{"formula": "adsorbed SiH2I on the silicon-terminated (210) surface of TiSi (indexed with b < c < a)", "xc": "rev-vdW-DF2", "remark": "some starts fell apart, so it may be short-lived", "minimum bond length from adsorbed-species silicon to surface titanium [Å]": 2.50, "shortest Si_ads–Si_surf distance [Å]": 2.70, "minimum bond length from adsorbed-species hydrogen to surface titanium [Å]": 1.98, "minimum bond length from adsorbed-species iodine to surface titanium [Å]": 2.86, "longest Si-H bond length in the adsorbate [Å]": 1.60, "d_Si–I of the adsorbed species [Å]": 2.79}